Simulation summary

CNZr2 in R-3m, No. 166, V_N^{×}, pure-element reservoirs, 28-atom supercell | DFT (PBEsol) | defect formation energy: 3.18 eV
rock-salt lanthanum monoantimonide, V_Sb^{×}, La-rich environment, 32 atoms per supercell | r2SCAN+rVV10 (remark: doubtful: it includes the strain energy of another functional's geometry) | defect formation energy: 0.60 eV
AsIn2P in P-4m2, No. 115, Cu_i^{×}, pure-element reservoirs, 32-atom supercell | SevenNet-l3i5 (machine-learned potential) | defect formation energy: 0.95 eV
Ni3S4 in I41/amd, neutral Ni vacancy (4-fold site), 28-atom cell, Ni-rich | DFT (r2SCAN) | defect formation energy: 1.46 eV
F8Na3Zr in Cmcm, No. 63, V_F^{×} (next to 1 Na and 1 Zr), pure-element reservoirs, 24-atom supercell | BLYP (remark: doubtful: it includes the strain energy of another functional's geometry) | defect formation energy: 1.01 eV
YSc3AlInAs6 in Pmm2, neutral As vacancy (site 3 of 6), 24-atom cell, from the pure elements | MACE-MPA-0 (machine-learned potential) | defect formation energy: 1.57 eV
GeSiSn in P3m1, No. 156, O_i^{×}, pure-element reservoirs, 24-atom supercell | optB88-vdW (remark: doubtful: it includes the strain energy of another functional's geometry) | defect formation energy: -2.23 eV
zinc-blende GeSi in F-43m, No. 216, Li_i^{×}, Si-rich environment, 54 atoms per supercell | TPSS (remark: doubtful: it includes the strain energy of another functional's geometry) | defect formation energy: 0.38 eV
TiNb2CN2 in P-3m1, neutral N-on-C antisite, 24-atom cell, from the pure elements | PET-OMAD-S (machine-learned potential) | defect formation energy: -1.39 eV
pyrite-type palladium diarsenide, Pd_As^{×}, Pd-rich environment, 24 atoms per supercell | MACE-MPA-0 (machine-learned potential) | defect formation energy: 0.75 eV
MoSSe3W in Pmn2_1, No. 31, Mo_S^{×}, pure-element reservoirs, 24-atom supercell | DFT (LDA) (remark: doubtful: it includes the strain energy of another functional's geometry) | defect formation energy: 6.03 eV
In4P3Sb in P3m1, No. 156, V_In^{×} (site 3 of 4), pure-element reservoirs, 32-atom supercell | PBE+D3 (remark: doubtful: it includes the strain energy of another functional's geometry) | defect formation energy: 3.46 eV
TaMoSe3Te in P3m1, neutral Mo-on-Te antisite, 24-atom cell, from the pure elements | PET-MAD-S 1.6 (machine-learned potential) (remark: doubtful: it includes the strain energy of another functional's geometry) | defect formation energy: 3.10 eV
GeSi7 in Cm, No. 8, V_Ge^{×}, Si-rich environment, 32 atoms per supercell | MS2 (remark: doubtful: it includes the strain energy of another functional's geometry) | defect formation energy: 3.63 eV
Co3O8Zn2 in P6_3mc, No. 186, Zn_Co^{×}, pure-element reservoirs, 26-atom supercell | optB86b-vdW (remark: doubtful: it includes the strain energy of another functional's geometry) | defect formation energy: 1.64 eV
MoS6TaW in Cm, No. 8, W_S^{×} (site 5 of 6), pure-element reservoirs, 27-atom supercell | rev-vdW-DF2 | defect formation energy: 4.96 eV